Calculated properties

transition-state theory on CCSD(T)//PBE0-D3(BJ) predicts that the gas-phase reaction SnH3(SiMe3) → SnH2 + SiHMe3 (remark: not checked against measurements) has a log10[k∞(200 °C)/s⁻¹] of -0.5, a log10[k∞(300 °C)/s⁻¹] of 1.9 and a log10[k∞(400 °C)/s⁻¹] of 3.6.

transition-state theory on CCSD(T)//PBE0-D3(BJ) gives the gas-phase reaction SnH3(iBu) → SnH4 + Me2C=CH2 (remark: not checked against measurements) a log10[k∞(200 °C)/s⁻¹] of -22.5, a log10[k∞(300 °C)/s⁻¹] of -16.2 and a log10[k∞(400 °C)/s⁻¹] of -11.9.

transition-state theory on ωB97M-V predicts that the gas-phase reaction BMe2(iBu) → BHMe2 + Me2C=CH2 (remark: not checked against measurements) has a log10[k∞(200 °C)/s⁻¹] of -1.4, a log10[k∞(300 °C)/s⁻¹] of 1.0 and a log10[k∞(400 °C)/s⁻¹] of 2.7.

transition-state theory on PBE0-D3(BJ) predicts that the gas-phase reaction AlH2(iPr) → AlH + C3H8 (remark: not checked against measurements) has a log10[k∞(200 °C)/s⁻¹] of -11.4, a log10[k∞(300 °C)/s⁻¹] of -7.2 and a log10[k∞(400 °C)/s⁻¹] of -4.2.